Calculated properties

- Al2Te3 (Cc): PBEsol (remark: doubtful) hole eff. mass (directional harmonic avg.) 0.428 m_e